## K2Na2ThO4 (C2/m, No. 12), substitutional Ca on the K site (CaK), 1 out of 6
DFT (r2SCAN) results
net spin moment of the cell: 1 μB
largest spin moment on one atom: 0.023 μB

## Al6BAs7 (R3m, No. 160), substitutional Zn on the Al site (ZnAl) (site 2 of 6), 1 out of 24
r2SCAN+rVV10 results
remark: doubtful: the moment doesn't fit the electron count, so bands are partly filled on this k-mesh
net spin moment of the cell: 0.531 μB
largest spin moment on one atom: 0.063 μB

## wolframite-type scandium orthoniobate, substitutional Mo on the Sc site (MoSc), 1 out of 4
r2SCAN+rVV10 results
net spin moment of the cell: 3 μB
largest spin moment on one atom: 1.819 μB

## Bi3Te2S (P-3m1, No. 164), substitutional vanadium on the Bi site (next to 3 S), 1 out of 18
DFT (r2SCAN) results
remark: doubtful: the moment doesn't fit the electron count, so bands are partly filled on this k-mesh
net spin moment of the cell: 2.222 μB
largest spin moment on one atom: 1.998 μB

## Cs2CaCl2I2 (I4/mmm, No. 139), substitutional Te on the I site (TeI), 1 out of 10
PBEsol+D3(BJ) results
net spin moment of the cell: 1 μB
largest spin moment on one atom: 0.820 μB

## HfTiPtS6 (P3m1), As substituting for S (site 6 of 6), 1 in 24
r2SCAN+rVV10 results
remark: doubtful: the moment doesn't fit the electron count, so bands are partly filled on this k-mesh
net spin moment of the cell: 0.750 μB
largest spin moment on one atom: 0.205 μB

## ordered Mg0.25Cd0.75Se (P3m1, No. 156), neutral vacant Mg site (VMg), 32-atom supercell
mBEEF results
net spin moment of the cell: 1.999 μB
largest spin moment on one atom: 0.389 μB

## ordered W0.5Mo0.5S1.5Se0.5 (Pmc2_1, No. 26), substitutional Sb on the S site (SbS) (site 3 of 3), 1 out of 12
DFT-PBEsol results
remark: doubtful: the moment doesn't fit the electron count, so bands are partly filled on this k-mesh
net spin moment of the cell: 0.573 μB
largest spin moment on one atom: 0.147 μB

## In2Ga3Al2Sb7 (Imm2, No. 44), neutral antisite Al on the Sb sublattice (AlSb) (site 5 of 7), 28-atom supercell
rev-vdW-DF2 results
remark: doubtful
net spin moment of the cell: 0.268 μB
largest spin moment on one atom: 0.025 μB

## Ni2V2O7 (nickel(II) pyrovanadate) (C2/m, No. 12), substitutional S on the O site (S_O) (2-fold site), 1 out of 21
r2SCAN+rVV10 results
net spin moment of the cell: 12 μB
largest spin moment on one atom: 1.674 μB

## stannite Cu2HgSiTe4 (I-42m), Mn substituting for Hg, 1 in 4
DFT-PBEsol results
net spin moment of the cell: 4.926 μB
largest spin moment on one atom: 4.212 μB

## Cu2ZnSnS4 (Pmn21), Nb substituting for Sn, 1 in 4
DFT-PBEsol results
net spin moment of the cell: 0.926 μB
largest spin moment on one atom: 0.521 μB

## Cs2Y2S3Te (P3m1), neutral S vacancy (site 1 of 3), 32-atom cell
DFT-PBEsol results
remark: doubtful
net spin moment of the cell: 0.444 μB
largest spin moment on one atom: 0.022 μB

## 1T-hafnium disulphide (P-3m1, No. 164), substitutional Mn on the Hf site (MnHf), 1 out of 9
DFT-PBEsol results
net spin moment of the cell: 3 μB
largest spin moment on one atom: 3.166 μB

## Rb2BaO2 (C2/m), F substituting for O, 1 in 14
DFT-PBEsol results
remark: doubtful
net spin moment of the cell: 0.000 μB
largest spin moment on one atom: 0.000 μB

## MgSnPAs (I2_12_12_1, No. 24), substitutional Ge on the As site (GeAs), 1 out of 8
DFT (r2SCAN) results
net spin moment of the cell: 1 μB
largest spin moment on one atom: 0.334 μB

## CsClF2 (C2/m), neutral Cl interstitial, 32-atom cell
r2SCAN+D3(BJ)-ATM results
net spin moment of the cell: 1 μB
largest spin moment on one atom: 0.540 μB

## MnHgC4N4Se4 (P1, No. 1), substitutional S on the Se site (SSe), 1 out of 8
DFT (r2SCAN) results
net spin moment of the cell: 10 μB
largest spin moment on one atom: 4.116 μB

## trirutile MgBi2O6, substitutional Cr on the Bi site (CrBi), 1 out of 8
DFT-PBEsol results
net spin moment of the cell: 0.926 μB
largest spin moment on one atom: 0.606 μB

## AgCu4F8 (C2/m, No. 12), neutral antisite Ag on the Cu sublattice (AgCu) (site 1 of 2), 26-atom supercell
BEEF-vdW results
net spin moment of the cell: 5.996 μB
largest spin moment on one atom: 0.647 μB

## kagome-staircase nickel orthovanadate, substitutional Ir on the vanadium site (Ir_V), 1 out of 4
TM results
net spin moment of the cell: 12 μB
largest spin moment on one atom: 1.591 μB

## Ti3CrTe8 (R-3m, No. 166), neutral O at an interstitial site (O_i), 24-atom supercell
HSE12s results
net spin moment of the cell: 5.76 μB
largest spin moment on one atom: 3.452 μB

## Cd2Zn5S5Te2 (R3m), Cl substituting for S (site 1 of 5), 1 in 15
DFT-PBEsol results
remark: doubtful
net spin moment of the cell: 0.331 μB
largest spin moment on one atom: 0.020 μB

## USb (Fm-3m), neutral U vacancy, 32-atom cell
DFT (r2SCAN) results
remark: doubtful
net spin moment of the cell: 39.17 μB